crystal; system; method; remark; result
decomposition of surface-bound CH3CH2CH2 to surface-bound CH3CH2CH and hydrogen adatom on Ir(211); -; optB88-vdW//rev-vdW-DF2; not checked against measurements; reaction energy (each species adsorbed separately) -0.50 eV
WSe2 (4 layers, AbA CaC AbA BcB polytype); site letters run upward through the stack, cations lowercase and anions uppercase; optB86b-vdW; not checked against measurements; "lattice constant (fixed at the lone layer's) 3.297 Å; interlayer binding energy (per interface) 24.79 meV/Å²; electrostatic potential step (vacuum above minus below) -50.7 mV; out-of-plane 2D polarization (positive upward) -0.449 pC/m"
monoclinic HfO2(-111) chlorinated to 2.3 terminal and 6.9 bridging Cl per square nanometre; etch step *HfCl2 + *O + HF(g) + HF(g) → *HfCl2-F + *O-H + HF(g) (HF splitting its H-F bond over HfCl2 and O, with a second HF as the proton's relay), at a site where one Hf atom starts bonded to O at 1.98, O at 2.03, O at 2.06, O at 2.17, O at 2.31, Cl at 2.42, Cl at 2.73 Å, 1.31 nm² cell; ωB97M-V//r2SCAN+rVV10; "not checked against measurements; a higher saddle may lie on the way; includes the strain of a crowded layer"; "activation barrier (from the adsorbed state) 1.42 eV; transition-state energy (relative to the separated reactants) 0.73 eV; reverse barrier (from the adsorbed products) 0.68 eV"
gas-phase reaction AsH2(iBu) → AsH + isobutane; -; CCSD(T)//PBE0-D3(BJ); not checked against measurements; reaction enthalpy at 298 K 119.7 kJ/mol